Computed values

Mg6As3Bi (R-3m, No. 166); rSCAN; DOS near EF (about ±0.2 eV): 0.063 states/eV per atom
CdCu3S4 (Amm2, No. 38); PW91; DOS near EF (about ±0.2 eV): 0.864 states/eV per atom
beta-CoAl, (001) in-plane biaxial strain of -1%; DFT-LDA; DOS near EF (about ±0.2 eV): 0.398 states/eV per atom; mean Fermi speed: 3.412 10⁵ m/s; E_strain: 2.475 meV/atom; direction-averaged in-plane stress σip (positive for tension): -3.540 GPa
Cu3In5 (Pm, No. 6), (001) in-plane biaxial strain of -1%; DFT (PBE); DOS near EF (about ±0.2 eV): 0.345 states/eV per atom